{"compound": "Ru(EtCp)(NC4H4)-exposed amorphous Ta₂O₅ (4.7 OH·nm⁻²) carrying O-Ru(EtCp)* from reaction with O-H*, with pyrrole released", "system": "reaction Ru(EtCp)* + H2 → RuH* + EtCpH, 1.27 nm² periodic slab model", "method": "r²SCAN+rVV10", "remark": "one patch of a glass that a learned potential made; the slab has a lower form", "length of the new Ru-H bond in the product [Å]": 1.57}
{"compound": "amorphous Si3N4 with 4.3 NH2 and 4.3 NH per nm², carrying the product of N-H* + Ru(cymene)(chd) → N-Ru(cymene)(chd·H)*", "system": "reaction Ru(cymene)(chd·H)* + H2 → RuH(cymene)* + chd·H2, 1.16 nm² periodic slab model", "method": "r²SCAN+rVV10", "remark": "its edge-sharing tetrahedra may be unusually reactive; one patch of a glass that a learned potential made; the reference surface relaxed to a lower form; the slab has a lower form; the surface rearranged as it relaxed", "length of the new Ru-H bond in the product [Å]": 1.54}
{"compound": "amorphous MoO3 with 4.1 OH per nm² (a model of molybdenum's native oxide), carrying the product of O-H* + Ru(acac)3 → O-Ru(acac)2* + Hacac", "system": "reaction Ru(acac)2* + H2 → RuH(acac)* + Hacac, 1.46 nm² periodic slab model", "method": "r²SCAN+rVV10", "remark": "one patch of a glass that a learned potential made; the precursor's own reaction is doubtful", "length of the new Ru-H bond in the product [Å]": 1.59}
{"compound": "AlN(0001), with NH2 on three in four of the top Al atoms and NH3 on the rest, carrying the product of N-H* + Ru(dmpd)2 → N-Ru(dmpd)* + Hdmpd", "system": "reaction Ru(dmpd)* + H2 → RuH* + Hdmpd, 1.00 nm² cell", "method": "r²SCAN+rVV10", "remark": "a structure isn't fully relaxed; the polar slab has an unscreened field; the precursor's own reaction is doubtful; the reference surface relaxed to a lower form", "length of the new Ru-H bond in the product [Å]": 1.63}